Q: What does PBEsol on r2SCAN+rVV10 geometries give for rutile TiO2 ((110) film strained 25% of the way to the lattice of RhO2, space group Ima2, the ideal rutile cell's axes a ≤ b) (remark: this method missed its lab check; its symmetry isn't settled)?
A: The high-frequency dielectric constant along a is 7.51, the high-frequency dielectric constant along b is 7.51 and the c-axis electronic dielectric constant is 8.86.

Q: What does RPBE give for a 2-atom Ir cluster on Ir(111) (lowest form found, unreacted with the surface) (remark: the same calculation in r2SCAN+rVV10 missed its lab check)?
A: The E$_{b}$ = [n E$_{adatom}$/slab − E$_{cluster}$/slab − (n − 1) E$_{slab}$]/n is 0.34 eV, the single-atom removal energy, referenced to an isolated adatom on the surface is 0.67 eV, the E$_{f}$/atom, referenced to the bulk metal is 1.47 eV and the energy released per atom on forming the adsorbed cluster from free gas-phase atoms (positive if exothermic) is 5.06 eV.

Task: estimate the ωB97M-V/SMD//B3LYP-D4 result for Si nitride Si-N bond cleavage by H$_{2}$PO$_{4}$⁻ (Si(NH$_{2}$)$_{2}$F-NHSiH$_{3}$ cluster, aqueous phase) (3 further explicit waters, etchant at 1 mol/L, associative path) (remark: this method missed its lab check; probably overstates the barrier, as another protonated group would leave first; rough, as its top isn't a saddle; ωB97M-V's Si-N barriers are far below those from measured etch rates).
Answer: gas-phase electronic contribution to the activation free energy at 25 °C 172.5 kJ/mol, implicit solvation term in ΔG‡ (25 °C) -103.9 kJ/mol, zero-point correction to the Gibbs free energy barrier at 25 °C -12.7 kJ/mol, thermal enthalpy part of the Gibbs energy barrier at 25 °C 3.2 kJ/mol and entropy correction (-TΔS) to the Gibbs activation energy at 25 °C -9.7 kJ/mol

Task: estimate the PBEsol ΔSCF on r2SCAN+rVV10 geometries result for an O atom (bonded to C and Sn; accepting an H bond from O; one of 4 alike) of intact adsorbed Sn(OMe)4 on (101) surface of α-cristobalite SiO$_{2}$ with a single-silanol density of 4.9 nm⁻² (coverage 0.61 per nm²) (remark: not checked against measurements).
Answer: core-level O 1s binding-energy shift (relative to O bonded to C and Sn in gaseous Sn(OMe)4) -0.45 eV

Task: estimate the r2SCAN on HSE06 geometries result for O-site S in monoclinic HfO$_{2}$ (charge +1, spin 1/2, on the O site with 3 Hf at a mean 2.08 Å, about C1 symmetry, nucleus: O with 4 Hf at 2.13 to 2.29 Å, 2.92 Å from the atom with the most spin) (remark: this charge is never the stable one; in a test radical the isotropic part was over 25% off the all-electron value).
Answer: ¹⁷O isotropic hyperfine coupling constant -7.17 MHz and ¹⁷O axial hyperfine parameter b with A∥ = a + 2b -2.69 MHz

Q: What does RPBE//rev-vdW-DF2 give for the reaction 2 RuSi(s) + SiH3CH3(g) → Ru2Si3(s) + H2(g) + CH4(g) (remark: not checked against measurements)?
A: The reaction energy (electronic) is -0.89 eV, the ΔG at 200 °C with each gas at 1 bar is -1.28 eV, the ΔG at 300 °C with each gas at 1 bar is -1.36 eV and the ΔG at 400 °C with each gas at 1 bar is -1.45 eV.

Task: estimate the HSE06 hybrid DFT result for a C vacancy defect in 4H-CSi (on the quasi-cubic site of C, net spin 0 μB at charge 0 and 1 μB at charge -1) (remark: one charge is never the lowest (negative U); the carrier changes its orbital on the way; from an extrapolated curve; such barriers missed their lab check, and real ones can be far lower).
Answer: classical electron-capture energy barrier from the crossing of the configuration-coordinate curves, initial charge 0 0.02 eV and classical barrier for hole capture at charge state -1 (configuration-coordinate diagram) 2.46 eV

Task: estimate the ωB97M-V/SMD//B3LYP-D4 result for the first TS in the aqueous-phase, NH$_{3}$-promoted hydrolysis of the Si-N bond of silicon nitride modeled as the cluster Si(NHSiH$_{3}$)$_{2}$(OH)-NHSiH$_{3}$ (3 further explicit waters, etchant at 1 mol/L, associative path; at this point: Si-O forms).
Answer: WBI of the Si–N bond to the leaving group 0.76, IAO charge on the central Si atom 1.75 e, IAO charge q(N) of the leaving atom -1.18 e and Wiberg bond index of the forming Si–O bond 0.20

Task: estimate the rev-vdW-DF2 result for the reaction NH3* + O* → NH2* + OH* on Mo(321) (remark: not checked against measurements).
Answer: ΔE$_{rxn}$ (species adsorbed separately) -0.52 eV

Q: What does PBE0-D3(BJ)//ωB97X-D3(BJ) give for the gas-phase ion-pair dissociation e⁻ + Ti(SiH$_{3}$)Cl$_{3}$ → Ti(SiH$_{3}$)Cl$_{2}$⁺ (rearranged) + Cl⁻ + e⁻ (remark: not checked against measurements)?
A: The thermochemical onset at 0 K is 8.42 eV.

Q: What does HSE06 on r2SCAN geometries give for an O atom (bonded to 2 In and 1 Zn at 1.95 to 2.25 Å) in non-crystalline In-Zn oxide of metal composition In:Zn = 1:3 (defect-free, quenched sample 1) (remark: such values missed their lab check; a learned potential made the glass)?
A: The ¹⁷O quadrupolar coupling constant C_Q is -4.87 MHz.

Task: estimate the r2SCAN+rVV10//rev-vdW-DF2 result for the dissociation of adsorbed COOH into adsorbed COH and O on Ru(10$\bar{1}$5) (remark: the same calculation in rev-vdW-DF2 missed its lab check).
Answer: E$_{a}$ from the adsorbed reactant 1.00 eV